Calculated properties

[CCSD(T)//ωB97X-D3(BJ)] gaseous ScMe2, name: dimethylscandium (remark: not checked against measurements): first vertical ionization energy = 6.18 eV, AIE = 6.08 eV, electron affinity (vertical) = 0.96 eV
[r2SCAN-D4/SMD//B3LYP-D4] aqueous oxidation of the Ge-Ge bond of GeH(SiH3)2-GeH3 (a cluster model of SiGe) by HO2⁻, 3 additional explicit water molecules, 1 M etchant, stepwise oxidation (remark: this method missed its lab check): Gibbs free energy of the reactant complex relative to the separated reactants at 25 °C = 22.2 kJ/mol, ΔG(TS1) vs. separated reactants (Ge-O forms, Ge-Ge breaks, 25 °C) = 90.5 kJ/mol, Gibbs free energy of the intermediate (bond cleaved, nothing in its place) relative to the separated reactants at 25 °C = 70.7 kJ/mol, Gibbs energy of the second transition state relative to the separated reactants (Ge-O forms and O-O breaks, 25 °C) = 83.7 kJ/mol, Gibbs free energy of the product complex relative to the separated reactants at 25 °C = -310.1 kJ/mol
[PBEsol] anatase cell of 8 TiO₂ units in which lanthanum replaces 2 of the titanium atoms and fluorine replaces 2 of the oxygen atoms, lowest-energy configuration in the search, zero-stress geometry, symmetry P-1, a ≤ b along the parent anatase axes, single-domain crystal at constant strain, 0 K (remark: the same calculation in r2SCAN+rVV10 missed its lab check; the anatase cell is partly reconstructed): large-signal permittivity along b over ±1 MV/cm = 66.5, ΔPb from 0 to 1 MV/cm (E ∥ b) = 5.80 μC/cm2, b-axis energy storage density (ESD) at 1 MV/cm = 2.81 J/cm³
[PBE0-D3(BJ)] the gas-phase reaction IrCp(C4H6) → IrCp + butadiene, C4H6: butadiene (remark: not checked against measurements): DH_298 (bond dissociation enthalpy) = 462.7 kJ/mol, reaction entropy at a temperature of 298 K and a pressure of 1 bar = 211 J/(mol K)
[scalar-relativistic MP2] He + F system (two neutral atoms in free space), zero of energy at infinitely separated atoms, lowest electronic state obtained (remark: not checked against measurements): two-body interaction energy at 1.2 Å separation = 2.442 eV, two-body interaction energy at 1.3 Å separation = 1.637 eV, two-body interaction energy at 1.4 Å separation = 1.087 eV, two-body interaction energy at 1.5 Å separation = 0.713 eV, two-body interaction energy at 1.6 Å separation = 0.462 eV, two-body interaction energy at 1.8 Å separation = 0.186 eV
[B2GP-PLYP-D3(BJ)//ωB97X-D3(BJ)] the gas-phase dissociative ionization e⁻ + NEtMe → C2H5 + NMe⁺ (rearranged) + 2 e⁻, parent molecule: ethylmethylaminyl radical (remark: not checked against measurements): thermochemical onset at 0 K = 10.62 eV
[rev-vdW-DF2] reaction Ru(acac)3(g) + 24 N2O(g) → Ru(s) + 15 CO2(g) + 21/2 H2(g) + 24 N2(g), acac: acetylacetonate (remark: this method missed its lab check, putting depositions too far uphill): E_elec(products) − E_elec(reactants) = -52.16 eV, Gibbs reaction energy at 200 °C, all gases at 1 bar each = -71.38 eV, Gibbs reaction energy at 300 °C, all gases at 1 bar each = -74.73 eV, Gibbs reaction energy at 400 °C, all gases at 1 bar each = -78.14 eV
[rev-vdW-DF2//r2SCAN+rVV10] Cl-covered Al(100) at a coverage of 12.6 Cl atoms/nm², starting from the clean surface, reaction Cl(g) → Cl(surface), lateral cell area of 1.27 nm² (remark: r2SCAN+rVV10 missed its lab check; a rebuilt layer, which a real surface needn't reach): mean energy of reaction for building up this coverage from zero = -3.64 eV
[r2SCAN] amorphous multicomponent oxide with In, Ga and Zn cations in a mole ratio of 3:1:1, In atom (bonded to 5 O at 2.06 to 2.32 Å), non-defective cell, melt-quench realization 1 (remark: such values missed their lab check, which had only other elements; a learned potential made the glass; the sign means little, as η is near 1): C_Q(¹¹⁵In) = -209 MHz, ηQ = 0.94
[B2GP-PLYP-D3(BJ)//ωB97X-D3(BJ)] gas-phase dissociative ionization e⁻ + CF3CH2 → CH2=CF2 + F⁺ + 2 e⁻, parent molecule: 2,2,2-trifluoroethyl radical (remark: not checked against measurements): thermochemical onset at 0 K = 19.97 eV
[rev-vdW-DF2] MoO₂Br on O/Mo(110) at an O precoverage of 10.7 atoms/nm², simulation cell of 1.12 nm² in the surface plane (remark: this method missed its lab check on clean surfaces; the layer rearranges into a higher form than its reference, and a lower one may exist; the layer has a lower arrangement that the search missed): adsorption energy E_ads (negative = bound) = -3.95 eV
[DLPNO-CCSD(T)/CBS//B3LYP-D4 plus ωB97M-V/SMD solvation] the aqueous cleavage of the Ge-Si bond of GeH2(OH)-SiH3 (a cluster model of SiGe) by HF, 3 further explicit waters, etchant at 1 mol/L, direct path with no adduct (remark: this method missed its lab check; ωB97M-V's barriers for Ge and SiGe are far above those from measured etch rates): Gibbs free energy barrier at 25 °C (largest rise from the reactants or any preceding minimum) = 168.3 kJ/mol, lg(k/s⁻¹) per bond from Eyring theory at 25 °C and c(etchant) = 1 mol/L = -16.7